At the r²SCAN level, a defect pair of an interstitial H atom and an interstitial N atom (H<sub>i</sub>–N<sub>i</sub>) in baddeleyite-type HfO<sub>2</sub> (charge +2, C1 symmetry, local vibrational mode: the 2nd highest of 4, a bend or wag of H across its bond to N) (remark: the structure may be metastable in r2SCAN) shows an isotope shift of the harmonic wavenumber (¹⁸O in place of ¹⁶O at an O 1.43 Å from the defect's N) of -2.7 cm-1.
According to r²SCAN, a defect pair of a Si vacancy and an interstitial H atom (V<sub>Si</sub>–H<sub>i</sub>) in 4H-SiC (space group P6<sub>3</sub>mc) (4H polytype, charge -1, C3v symmetry, local vibrational mode: the 3rd highest of 3, mostly of atoms other than the defect's H, in a phonon gap) (remark: its lab check passed, but had no case like this; the ground state's spin is unsure) has an isotope shift of the harmonic wavenumber (D in place of the defect's H) of -7.7 cm-1, a harmonic H/D wavenumber ratio (D in place of the defect's H) of 1.012 and an isotope shift of the harmonic wavenumber (¹³C in place of ¹²C at a C 1.10 Å from the defect's H) of -8.2 cm-1.
At the r²SCAN level, Sb on Si's site next to interstitial N in diamond cubic Si (space group Fd-3m) (charge 0, Cs symmetry, local vibrational mode: the highest of 3) shows an isotope shift of the harmonic wavenumber (¹⁵N in place of ¹⁴N at the defect's N) of -27.0 cm-1.
At the r²SCAN level, a defect pair of C incorporated on the Si sublattice and Hf incorporated on the Si sublattice (C<sub>Si</sub>–Hf<sub>Si</sub>) in quartz (SiO<sub>2</sub>) (space group P3<sub>2</sub>21) (charge +1, C1 symmetry, local vibrational mode: the highest of 2, mainly a stretch of O-C) (remark: its lab check passed, but had no case like this) shows an isotope shift of the harmonic wavenumber (¹³C in place of ¹²C at the defect's C) of -42.2 cm-1 and an isotope shift of the harmonic wavenumber (¹⁸O in place of ¹⁶O at an O 1.25 Å from the defect's C) of -21.2 cm-1.
At the r²SCAN level, a defect pair of Fe incorporated on the Ga sublattice and an interstitial H atom (Fe<sub>Ga</sub>–H<sub>i</sub>) in gallium nitride GaN (charge 0, Cs symmetry, local vibrational mode: the 3rd highest of 4, a bend or wag of H across its bond to N) shows an isotope shift of the harmonic wavenumber (¹⁵N in place of ¹⁴N at an N 1.03 Å from the defect's H) of -3.5 cm-1.
At the r²SCAN level, a defect pair of C incorporated on the Al sublattice and C incorporated on the Al sublattice (C<sub>Al</sub>–C<sub>Al</sub>) in sapphire (Al<sub>2</sub>O<sub>3</sub>) (charge -4, C1 symmetry, local vibrational mode: the 2nd highest of 5, shared by the defect's C and C) (remark: its lab check passed, but had no case like this) shows an isotope shift of the harmonic wavenumber (¹³C in place of ¹²C at both of the defect's C) of -34.8 cm-1 and an isotope shift of the harmonic wavenumber (¹⁸O in place of ¹⁶O at an O 1.31 Å from the defect's C) of -25.0 cm-1.